Computed values

At the CCSD(T) with measured sublimation enthalpies level, the reaction Ru(CH2CHCHCH2)(PhEt)(g) + 5 H2(g) → Ru(s) + PhEt(g) + 4 CH4(g) (PhEt: ethylbenzene) shows a reaction enthalpy at 298 K of -4.85 eV.
At the ωB97M-V with measured sublimation enthalpies level, the reaction Rh(C2H4)2Cp(g) + 9/2 N2H4(g) → Rh(s) + 9 HCN(g) + 11 H2(g) (remark: this method missed its lab check) shows a reaction enthalpy at 298 K of 6.40 eV.
At the ωB97M(2) with measured sublimation enthalpies level, the reaction MoO2Br2(g) + 3/2 Si2H6(g) → Mo(s) + SiBr2(g) + 2 SiO(g) + 9/2 H2(g) (remark: the same calculation in ωB97M-V missed its lab check) shows a reaction enthalpy at 298 K of 2.10 eV.
At the ωB97M(2) with measured sublimation enthalpies level, the reaction IrCp(CO)2(g) + 5/4 NH3(g) → Ir(s) + 3/4 CpH(g) + 5/4 HCN(g) + 2 CO(g) + 3/2 H2(g) (remark: the same calculation in ωB97M-V missed its lab check) shows a reaction enthalpy at 298 K of 3.58 eV.